DFT results

The (0001) face of NbCo$_3$ (#194) (8.3-Å-thick slab) was studied in LDA, where its density of states within about 0.2 eV of the Fermi level equals 1.873 states/eV per atom.
The (11$\bar{2}$0) face of TiWC (#156) (4.5-Å-thick slab) was studied in GGA-PBEsol, where its density of states within about 0.2 eV of the Fermi level equals 0.776 states/eV per atom.
The (010) face of TiW (#65) (9.0-Å-thick slab) was studied in GGA-PBEsol, where its density of states within about 0.2 eV of the Fermi level equals 1.413 states/eV per atom.
A (100) film of InSb (about 12 Å thick, with As for the outermost Sb) was studied in RPBE, where its density of states within about 0.2 eV of the Fermi level equals 0.437 states/eV per atom.